DFT results

According to PBE+D3(BJ), In3Se2S (space group Cm) has a lattice constant a of 20.68 angstrom, a cell parameter along the b axis of 3.987 angstrom, a unit cell dimension c of 8.552 angstrom, a mass density of 5.227 g cm⁻³, an average nearest-neighbor distance of 2.600 angstrom and an angle between the a and c axes of the conventional cell of 105.6 °.
According to DFT-r2SCAN, Sc4AlInN6 (space group Pm, #6) (remark: doubtful: it includes the strain energy of another functional's geometry) has a ΔH_f of -1.60 eV per atom.
At the GW (G₀W₀@PBE) level, C40 chromium disilicide (space group P6_222, #180) (at p = 3 GPa) shows a computed direct band gap of 0.718 eV. In the lab, CrSi2 (P6222) at ambient pressure shows a smallest direct gap of 0.67 eV (optical absorption).
At the RPBE level, In3AlN4 (space group Cm) (-1.5% biaxial strain in the (001) plane) shows a volume per atom of 14.8 Å³ per atom.